First-principles data

According to DD-r2SCAN, La on Zr's site next to P on Si's site in ZrSiO4 (I41/amd) (in its lowest form at each charge) (remark: its two charges lie on unlike sites or axes; not checked against measurements) has an ε(0/-2) − E$_v$ of 6.72 eV, a d(E$_T$ − E$_V$)/dp, 0/-2 level of 22 meV/GPa and a ∂(E$_{CBM}$ − ε(0/-2))/∂P of 5 meV/GPa. According to r2SCAN+rVV10, the reaction O-H* + InMe3 → O-InMe2* + CH4 (first ligand exchange) on Si(111), with one OH on each top Si atom (simulation cell of area 1.15 nm²) has a saddle-point distance R(H···C) of the bond formed in the reaction of 1.49 Å, a saddle-point distance R(In···O) of the bond formed in the reaction of 2.28 Å, a saddle-point distance R(O···H) of the bond broken in the reaction of 1.16 Å, a saddle-point distance R(In···C) of the bond broken in the reaction of 2.42 Å and a lower limit of the transition-state imaginary vibrational frequency of 992 1/cm. At the rev-vdW-DF2 level, the band of the bend of OH bonded to Ga and In (the highest in wavenumber of 4 such; one mode per cell) at the reacting site before the step O-H* + O-WF5* → (O)2WF4* + HF (earlier: WF6 binds at O-H and loses F as HF) on amorphous InGaZnO$_4$ slab bearing 6.9 OH per square nanometer of surface (simulation cell of 1.2 nm²) (remark: such values missed their lab check in r2SCAN+rVV10; one small patch, and a learned potential made the glass) shows a band position (harmonic approximation) of 1103 1/cm. According to ωB97M-V/SMD//B3LYP-D4 with no outer waters, the aqueous conversion of [Ba(C2H4NO2)(H2O)8]⁺ (capped square antiprismatic, singlet, ligand bound by 1 carboxyl O) to [Ba(C2H4NO2)(H2O)6]⁺ (capped trigonal prismatic, singlet, ligand bound by 1 carboxyl O) (balanced by liquid water; ligand, in any protonation state: glycinate) (remark: not checked against measurements) has a change in standard Gibbs free energy at 25 °C of -6.0 kJ/mol. According to PBEsol, the band of the P-P stretch of PH2 bonded to P (one mode per cell) at the reacting site after the step PH3(g) + H* → PH2* + H2(g) (at a surface P atom; with one H on each dimer) on H-covered In$_{0.5}$Ga$_{0.5}$P(001) (2×2) (simulation cell of 1.3 nm²) (remark: not checked against measurements; the product may have lower forms; rough, from few k-points) has an integrated IR absorption intensity per cell, summed over both in-plane polarisations of 2.3 km/mol. According to transition-state theory with Eckart tunneling on ωB97M-V//ωB97X-D3(BJ), the gas-phase insertion B(CH3)3 + GeH2 → CH3B(CH3)GeH2CH3 (remark: this method missed its lab check on rates; overstated, as the saddle lies below the reactants; may be far slower at low pressure) has a log₁₀[k$_∞$(100 °C)/(cm³ molec⁻¹ s⁻¹)] of -9.6, a log₁₀[k$_∞$(200 °C)/(cm³ molec⁻¹ s⁻¹)] of -10.3, a log₁₀[k$_∞$(300 °C)/(cm³ molec⁻¹ s⁻¹)] of -10.9 and a log₁₀[k$_∞$(400 °C)/(cm³ molec⁻¹ s⁻¹)] of -11.3. According to r2SCAN+rVV10, Y- and H-doped o-Hf$_{0.5}$Zr$_{0.5}$O$_2$ (Pca2₁), Y on 6.25% of cation sites and H on 3.12% of anion sites (stress-free, single Hf$_{15}$Zr$_{15}$Y$_2$O$_{62}$H$_2$ special quasirandom structure, collective polarization reversal through the nonpolar tetragonal intermediate) (remark: this method missed its lab check; real films switch at far lower fields) has a homogeneous-switching coercive field from the path's steepest slope, forward of 11.6 MV/cm and an intrinsic E$_c$ from the steepest slope of the path (backward) of 10.5 MV/cm. At the HSE06 level, Lu on Hf's site next to Si on Hf's site in monoclinic HfO2 (P21/c) (charge 0, spin 1/2, about C1 symmetry, nucleus: Hf with 7 O at 2.02 to 2.27 Å, 2.12 Å from the atom with the most spin) (remark: a lower, rearranged state exists) shows an integrated spin magnetization in the atom's Voronoi volume of -0.015 electrons, a l = 0 projected spin population in the atom's PAW sphere of -0.001 electrons, an atomic p spin population ρ$_p$ (PAW sphere) of -0.001 electrons and a d-orbital spin population in the atom's PAW sphere of -0.014 electrons. According to CCSD(T)//ωB97X-D3(BJ), W(NH$_2$)Cl$_4$ + NH$_3$ → W(NH$_2$)$_2$Cl$_3$ + HCl (gas-phase protonolysis) (remark: the same calculation in ωB97M-V missed its lab check on activation energies; strong spin-orbit coupling is left out; its basis overbinds saddles with such heavy atoms, so the barrier is probably too low) has an activation enthalpy at 298 K relative to the separated reactants on the doublet surface of 19.8 kJ/mol. According to HSE06 on r2SCAN geometries, an O atom (bonded to 2 In and 2 Zn; 3.06 Å from the defect) at interstitial H (charge +1; as a hydroxyl; nearest metals Zn at 2.4 Å, In at 2.6 Å, Zn at 2.8 Å, In at 2.9 Å and In at 2.9 Å) in amorphous In-Zn oxide (In:Zn = 2:1) (remark: such values missed their lab check; a learned potential made the glass) has a ¹⁷O quadrupolar coupling constant C_Q of -1.38 MHz. At the r²SCAN level, Co diffusing interstitially in zinc-blende GaP (path: the lowest for long-range travel, charge +1) (remark: a rival form or path lies close; not checked against measurements) shows a migration barrier at a hydrostatic volumetric strain of -1.5% of 0.631 eV, a migration barrier at a hydrostatic volumetric strain of +1.5% of 0.549 eV, an E$_m$ at -2% biaxial (001) in-plane strain, most favourable orientation of 0.647 eV, an E$_m$ at +2% biaxial (001) in-plane strain, most favourable orientation of 0.517 eV, a lowest migration barrier over all orientations with uniaxial stress along [110] giving -1% strain of 0.598 eV and a lowest migration barrier over all orientations with uniaxial stress along [110] giving +1% strain of 0.565 eV. According to rev-vdW-DF2, the reaction 13 Al(CH3CH(CH2)CH3)3(g) + 9 Cu(P(CH3)3)(acac)(g) → Cu9Al4(s) + 9 Al(CH3CH(CH2)CH3)2(acac)(g) + 21 CH3C(CH2)CH3(g) + 9 P(CH3)3(g) + 21/2 H2(g) (acac: acetylacetonate) (remark: this method missed its lab check, putting depositions too far uphill) has a reaction energy (electronic) of -9.10 eV, a ΔG$_{rxn}$ (200 °C, each gas at 1 bar) of -29.93 eV, a ΔG$_{rxn}$ (300 °C, each gas at 1 bar) of -33.59 eV and a ΔG$_{rxn}$ (400 °C, each gas at 1 bar) of -37.26 eV. At the HSE06 ΔSCF level, an O atom (bonded to 1 H at 0.99 Å, 1 Zn at 1.99 Å and 1 In at 2.02 Å; bonded to the added H; 2.1 Å into the amorphous InGaZnO4 from the interface) at Si on Ga's site with added H (charge +2; 2.6 Å into the amorphous InGaZnO4 from the interface) in a stack of amorphous HfO$_2$ film on amorphous InGaZnO$_4$ (remark: atoms' shifts narrowly missed their lab check; one small model of the interface; includes a wider rearrangement of the stack) shows an O 1s chemical shift from the average binding energy in the bulk-like region of the amorphous InGaZnO$_4$ in the absence of the defect of 0.92 eV. According to PBEsol on HSE06 geometries, $\mathrm{Li_{Zn}}$–$\mathrm{S_{O}}$ in wurtzite ZnO (P6$_3$mc, No. 186) (charge 0, spin 1/2, about Cs symmetry, nucleus: O with 1 Li at 1.88 Å and 3 Zn at 1.94 to 1.95 Å, 3.17 Å from the atom with the most spin) (remark: this charge is never the stable one) has a ¹⁷O isotropic hyperfine coupling constant of -6.08 MHz, a uniaxial hyperfine constant b of the oxygen-17 nucleus (A∥ = a + 2b) of -8.66 MHz, a ¹⁷O quadrupole coupling constant of 3.01 MHz and an integrated spin magnetization in the atom's Voronoi volume of 0.054 electrons. According to optB88-vdW on rev-vdW-DF2 geometries, an ordered monolayer of the sulfonic acid C18H38O3S (R-SO3H → RSO3* + ½ H2, R = octadecyl) on clean Ir(111) (5.24 molecules/nm², 1 per cell) (remark: this kind of calculation missed its lab check; such changes were mostly too negative; noisy by about 0.05 eV) has a work-function modification Δϕ due to the coating of -3.42 eV. According to r²SCAN, an O atom (bonded to 2 Ga and 1 Zn; 2.50 Å from the defect) at interstitial H (charge -1; as H on metal; nearest metals Zn at 1.6 Å, Ga at 1.8 Å, Ga at 2.9 Å, Zn at 3.1 Å and Zn at 3.2 Å) in non-crystalline Ga-Zn oxide of metal composition Ga:Zn = 2:1 (remark: not checked against measurements; a learned potential made the glass; usually not the lowest form at this charge; without the cell's charged background, about 0.2 eV higher per unit of positive charge; with the core hole its sign may differ) has an O 1s binding energy shift without final-state effects, relative to the O average in the defect-free film of -0.50 eV and an initial-state ΔBE(O 1s) vs. the same atom without the defect of -0.13 eV. According to rev-vdW-DF2, the transition state for diffusion of F into the Si-terminated tetragonal MoSi$_2$(112) surface (9.7 F nm⁻² adsorbed layer with 8 atoms per cell, most weakly bound atom, between its lowest-energy site at depth 0 to 2.15 Å and that at depth 2.15 to 4.3 Å, other atoms of the layer left on the surface) (remark: a whole plane shifted sideways, so it may depend on the slab's size) has a magnitude of the largest host-atom displacement from all F in the simulation cell of 1.31 Å and an energy cost of the host-lattice distortion caused by all F atoms in the cell together of 6.36 eV. According to r²SCAN, an In atom (bonded to 5 O; to 6 O without the defect; 2.62 Å from the defect) at interstitial H (charge -1; as a hydroxyl; nearest metals In at 2.6 Å, In at 2.6 Å, In at 2.6 Å, Ga at 2.7 Å and Zn at 2.9 Å) in amorphous mixed oxide of indium, gallium and zinc in the atomic proportions 5:1:6 (remark: such values missed their lab check, which had only other elements; a learned potential made the glass; it may ionize in a larger cell; metals trap two of the electrons, and in HSE06 such forms are almost never as stable as charge +1; includes a lasting rearrangement of the glass) has a ¹¹⁵In quadrupolar coupling constant C_Q of -214 MHz and a quadrupolar asymmetry of 0.69. According to r²SCAN, $\mathrm{N_{O}}$–$\mathrm{H_{i}}$ in cubic Y$_2$O$_3$ (charge 0, C1 symmetry, local vibrational mode: the 3rd highest of 3, a bend or wag of H across its bond to N) has a ν$_{harm}$(¹⁵N) − ν$_{harm}$(¹⁴N) for isotopic substitution of the defect N of -1.0 1/cm. According to r2SCAN+rVV10, a C atom (in a molecule with no bond to the surface; bonded to 3 H and N; one of 4 alike) of intact adsorbed Mo(NtBu)2(NMe2)2 on hydroxylated α-Al$_2$O$_3$(0001) surface with 15.3 bridging OH groups per nm² (θ = 0.73 nm⁻²) has a smallest bonded C–H distance of 1.09 Å, a max. C-H bond distance of 1.10 Å, a d(C–N) of 1.45 Å and a perpendicular height above the outermost heavy atom of the adsorbate-free substrate of 3.1 Å. According to r2SCAN+rVV10, MoS$_2$ (2H polytype, P63/mmc) containing 5.8×10²⁰ Ta atoms per cm³ on 3.12% of its Mo lattice sites (charge-neutral periodic doped supercell of the layered bulk, at the pristine r2SCAN+rVV10 lattice parameters) (remark: not checked against measurements) has an average relative change in lattice parameter for an unconstrained cell of -0.058 %, an eigenstrain along the c axis of -0.686 %, a linear strain transverse to c on releasing the cell constraint of 0.256 %, a relative change in lattice parameter per unit dopant concentration of -1.01 Å3 and a calculated change in E$_g$ due only to the lattice strain from the dopants of -0.041 eV. At the r2SCAN+rVV10 level, the reaction Si-O + HF → Si-F + H-O of one molecule with one Si-O bond in amorphous La2Si2O7 (at one 1.66 Å bond picked as typical, with the attacked Si bonded to 4 O, and the leaving O to 2 Si at an angle of 118° to the bond) (remark: barely checked against measurements; a learned potential made the glass; other bonds change too; probably about 0.2 eV too low, to judge by coupled cluster on molecules; the search is unsure in glasses with a metal; the highest of 2 saddles; includes the molecule's move from another atom, where it may react more easily; the attacked bond doesn't fully break) shows a ΔE‡ relative to the molecule's lowest minimum beside the bond of 0.53 eV. At the rev-vdW-DF2//r2SCAN+rVV10 level, the ligand transfer F* + Sn(acac)2 → acac* + SnF(acac), which hands acac to the added Hf atom (originally bonded to 6 F) on HfF4(100) with one added HfF4 unit (1.52 nm² cell) (remark: not checked against measurements) shows an energy of the lowest-energy bound state located relative to the separated reactants of -2.61 eV and a reaction energy from the most strongly bound state found to the separated products of 1.65 eV. At the r²SCAN level, $\mathrm{F_{C}}$–$\mathrm{Ge_{Si}}$ in 4H-SiC (P6$_3$mc, No. 186) (lowest-energy configuration for each charge state) (remark: not checked against measurements) shows a relaxation volume ΔV$_{rel}$ of the 0 charge state of 8.8 Å3, a biaxial strain coefficient of the formation energy, (001) plane, tensile strain positive, charge state q = 0 of -102 meV/%, a strain derivative of the defect formation energy for uniaxial stress along [100] (tensile strain positive), charge state 0, minimum over defect orientations of -101 meV/% and a dE_f/dε for uniaxial stress ∥ [100] (ε > 0 in tension, q = 0, max. over orientations) of 75 meV/%.